Task: estimate the MACE-MPA-0 (machine-learned potential) result for SnAuIn3 (space group Cm) (-3% uniaxial strain along [010], other dimensions held) (remark: doubtful: it relaxed to a cell whose proportions differ from the given one's by over 8%).
Answer: energy relative to the unstrained cell 3.342 meV/atom and uniaxial stress, positive in tension -1.453 GPa

Q: What does PBE give for ordered Zr0.5Ti0.5O2 (space group C2/m) (-0.5% biaxial strain in the (001) plane)?
A: The energy relative to the unstrained cell is 0.562 meV/atom and the mean in-plane stress, positive in tension is -1.309 GPa.

Task: estimate the SevenNet-l3i5+D3(BJ) (machine-learned potential) result for cubic perovskite potassium magnesium fluoride (space group Pm-3m) (+0.5% biaxial strain in the (110) plane).
Answer: energy relative to the unstrained cell 0.295 meV/atom and mean in-plane stress, positive in tension 0.722 GPa

Task: estimate the SevenNet-l3i5 (machine-learned potential) result for Rh3Hf (space group Pm-3m) (-3.6% biaxial strain in the (001) plane, other dimensions held).
Answer: energy relative to the unstrained cell 61.40 meV/atom and mean in-plane stress, positive in tension -19.42 GPa

Task: estimate the r²SCAN result for Au3CsSe2 (space group P-3m1) (-2.25% biaxial strain in the (10-10) plane, other dimensions held).
Answer: energy relative to the unstrained cell 3.110 meV/atom and mean in-plane stress, positive in tension -0.765 GPa

Q: What does SevenNet-l3i5 (machine-learned potential) give for Zr2LaKO6 (space group I-42m) (-1.2% biaxial strain in the (001) plane)?
A: The energy relative to the unstrained cell is 3.355 meV/atom and the mean in-plane stress, positive in tension is -3.161 GPa.

Task: estimate the PET-OMat-S (machine-learned potential) result for InAlPAs (space group R3m) (+1.6% biaxial strain in the (11-20) plane).
Answer: energy relative to the unstrained cell 5.214 meV/atom and mean in-plane stress, positive in tension 2.040 GPa

Q: What does PET-OMAD-S (machine-learned potential) give for Ga2In2P3As (space group Pmm2) (+2% uniaxial strain along [100])?
A: The energy relative to the unstrained cell is 2.604 meV/atom and the uniaxial stress, positive in tension is 1.780 GPa.